First-principles data

| Compound | Space group | Theory | Unit cell dimension a [Å] | c-axis lattice parameter [Å] |
|---|---|---|---|---|
| Y2Pt4Ga3Si | P-4m2, No. 115 | r2SCAN | 4.149 | 10.44 |
| Ba2In3Ga4Sn | P-4m2, No. 115 | r2SCAN | 4.872 | 11.19 |